DFT results

harmunite (monocalcium ferrite), (410) face; r2SCAN meta-GGA; surface energy: 1.13 J/m2
monoclinic Hg2CdTe3 (Cc, No. 9), temperature: 300; Boltzmann equation in PBEsol (remark: without scattering by electrons); mean lattice thermal conductivity at 300 K by the Boltzmann equation in PBEsol: 1.18 W/(m K); lattice thermal conductivity in its worst direction at 300 K by the Boltzmann equation in PBEsol: 1.14 W/(m K); ratio of the best direction's lattice thermal conductivity to the worst's at 300 K by the Boltzmann equation in PBEsol: 1.09
orthorhombic MnV2O5 (Cmcm, No. 63); r2SCAN+U (remark: without scattering by spins); lattice thermal conductivity along a at 300 K by the Boltzmann equation in r2SCAN+U: 9.90 W/(m K); lattice thermal conductivity along b at 300 K by the Boltzmann equation in r2SCAN+U: 9.68 W/(m K); lattice thermal conductivity along c at 300 K by the Boltzmann equation in r2SCAN+U: 10.24 W/(m K); lattice thermal conductivity in its best direction at 300 K by the Boltzmann equation in r2SCAN+U: 10.24 W/(m K); mean lattice thermal conductivity with one isotope of each element at 300 K by the Boltzmann equation in r2SCAN+U: 9.94 W/(m K)
rhombohedral NaDyS2 (R-3m, No. 166); rev-vdW-DF2 (remark: 4f moments left out); net moment: 0.00 μB/atom
orthorhombic MnSn2O6(310) surface (Pbcn, No. 60); r2SCAN meta-GGA; surface energy: 1.40 J/m2
trigonal Ge2Te3 (P-31m, No. 162); HSE06+D3; density: 6.43 g/cm³; energy above competing phases: 29 meV/atom
cubic Sc3AlO (Pm-3m, No. 221); r2SCAN, for the best-conducting or the mean polarisation (remark: above a zero of ε1 at 0.69 eV that is too damped to count); energy of the lowest plasmon for the best-conducting or the mean polarisation: 4.66 eV
rhombohedral Ca3SnN3 (R-3, No. 148); r2SCAN meta-GGA; lattice thermal conductivity in its best direction at 300 K by the Boltzmann equation in r2SCAN: 4.69 W/(m K)
Zn5SeS4 (I-4m2); a fit to the RPA's screening (on r2SCAN's bands); inverse range of the screening: 1.27 Å⁻¹
Sc4GeTe3 (Pm-3m); r2SCAN meta-GGA; volume: 24.3 Å³/atom
HgZnSeS (R3m), (11-20) surface; r2SCAN+rVV10; surface energy: 0.44 J/m2
cubic dilithium tungstate (Li2WO4) (Fd-3m, No. 227); r2SCAN+U; energy of formation: -2.35 eV/atom; vs experimental value: Li2WO4 (R-3): formation enthalpy = -1603 kJ/mol
Si2TeSe (Pm); r2SCAN+rVV10; states at Fermi level: 0.048 per eV per atom
tetragonal europium(II) molybdate (EuMoO4) (I41/a, No. 88); r2SCAN meta-GGA; largest atomic moment: 6.57 μB; magnetisation: 0.98 T; lead of parallel spins over the best other order: 13 meV per magnetic atom
monoclinic Pd5P2 (C2/c, No. 15); r2SCAN with the coupling to phonons; Sommerfeld coefficient γ in r2SCAN: 7.25 mJ/(mol K²)
tetragonal spinel zinc manganese oxide; r2SCAN+U; lowest optical vibration at Γ: 128 cm⁻¹
hexagonal W5N6 (P63/mcm, No. 193), temperature: 300, grain: 20, mass of: N, mass: 56.0; Boltzmann equation in r2SCAN, with N's mass set to 56; mean width of the phonons, as a share of their frequency, at 300 K by the Boltzmann equation in r2SCAN, with one element's mass changed: 0.28 %; share of the lattice thermal conductivity that is tunnelling between modes at 300 K by the Boltzmann equation in r2SCAN, with one element's mass changed: 1.53 %; share of the heat-carrying phonons' scattering that is by four-phonon collisions at 300 K by the Boltzmann equation in r2SCAN, with one element's mass changed: 2.3 %; free path beyond which half of the heat is carried at 300 K by the Boltzmann equation in r2SCAN, with one element's mass changed: 63.7 nm
tetragonal ordered Hg0.5Cd0.5Te (P-4m2, No. 115); r2SCAN+rVV10; lattice thermal conductivity along a at 300 K by the Boltzmann equation in r2SCAN: 0.92 W/(m K); lattice thermal conductivity along b at 300 K by the Boltzmann equation in r2SCAN: 0.92 W/(m K); lattice thermal conductivity along c at 300 K by the Boltzmann equation in r2SCAN: 0.79 W/(m K); free path beyond which half of the heat is carried at 300 K by the Boltzmann equation in r2SCAN: 10.1 nm; mean lattice thermal conductivity with one isotope of each element at 300 K by the Boltzmann equation in r2SCAN: 0.88 W/(m K); share of the heat-carrying phonons' scattering that is by four-phonon collisions at 300 K by the Boltzmann equation in r2SCAN: 44.0 %
monoclinic MgNi3P2(001) surface (C2/m, No. 12), non-spin-polarized; r2SCAN meta-GGA; surface energy: 1.42 J/m2
cubic Pd13Te3 (Fd-3m, No. 227); r2SCAN meta-GGA; shear modulus: 25 GPa; Young's modulus: 71 GPa
trigonal ZnAlON (P3m1, No. 156); r2SCAN+rVV10; calculated band gap: 2.83 eV
monoclinic Cs3ErF6 (C2/m, No. 12); HSE06 hybrid DFT (remark: 4f levels left out); calculated band gap: 8.25 eV
Li2ZnGeO4 (Pc); HSE06 hybrid DFT; calculated band gap: 5.10 eV
defect chalcopyrite HgGa2Te4 (I-4), temperature: 300, mass of: Hg, mass: 65.4; Boltzmann equation in r2SCAN, with Hg's mass set to 65.4; mean lattice thermal conductivity at 300 K by the Boltzmann equation in r2SCAN, with one element's mass changed: 2.99 W/(m K); lattice thermal conductivity in its best direction at 300 K by the Boltzmann equation in r2SCAN, with one element's mass changed: 3.35 W/(m K); lattice thermal conductivity in its worst direction at 300 K by the Boltzmann equation in r2SCAN, with one element's mass changed: 2.81 W/(m K); ratio of the best direction's lattice thermal conductivity to the worst's at 300 K by the Boltzmann equation in r2SCAN, with one element's mass changed: 1.19; mean lattice thermal conductivity with one isotope of each element at 300 K by the Boltzmann equation in r2SCAN, with one element's mass changed: 3.03 W/(m K); mean width of the phonons, as a share of their frequency, at 300 K by the Boltzmann equation in r2SCAN, with one element's mass changed: 1.50 %
orthorhombic CaV4O10 (Pmm2, No. 25); Boltzmann equation in the hybrid HSE06 (remark: without scattering by spins); ratio of the best direction's lattice thermal conductivity to the worst's at 300 K by the Boltzmann equation in HSE06: 4.38; lattice thermal conductivity in its worst direction at 300 K by the Boltzmann equation in HSE06: 1.47 W/(m K); mean lattice thermal conductivity at 300 K by the Boltzmann equation in HSE06: 3.91 W/(m K); mean lattice thermal conductivity in HSE06 at 300 K in grains of 50 nm: 2.7 W/(m K)
orthorhombic CdSnAsP (I212121, No. 24); r2SCAN meta-GGA; density: 5.21 g/cm³; energy above competing phases: 4 meV/atom; cohesive energy: 2.82 eV/atom
Fe5Pd7 (C2/m); r2SCAN meta-GGA; largest atomic moment: 3.43 μB; magnetisation: 1.24 T; size of the spin polarisation at Fermi level: 61 %; lead of parallel spins over the best other order: 28 meV per magnetic atom
orthorhombic ordered Mg0.4Cd0.2Zn0.4Se (Imm2, No. 44); r2SCAN+rVV10; largest acousto-optic figure of merit for longitudinal sound: 3.25 10⁻¹⁵ s³/kg; largest Brillouin figure n⁷p²/ρv: 20.0 10⁻⁹ m² s/kg; change of the mean refractive index with pressure: -1.38 10⁻³ per GPa; largest stress-optic coefficient: 22.06 per TPa
triclinic SrCa3Ni (P-1, No. 2); r2SCAN meta-GGA; calculated band gap: 0.00 eV
Li5MoBr8 (Cmmm); r2SCAN+U (remark: the magnetic order is undecided); net moment: 0.00 μB/atom
rhombohedral Pb4GeTeS4 (R3m, No. 160); r2SCAN+rVV10; energy of formation: -0.52 eV/atom
monoclinic chromium orthoniobate (CrNbO4) (C2/m, No. 12), temperature: 300, mass of: Nb, mass: 180.9; Boltzmann equation in r2SCAN+U, with Nb's mass set to 180.9 (remark: without scattering by spins); lattice thermal conductivity along b at 300 K by the Boltzmann equation in r2SCAN+U, with one element's mass changed: 29.13 W/(m K); lattice thermal conductivity along c at 300 K by the Boltzmann equation in r2SCAN+U, with one element's mass changed: 16.63 W/(m K)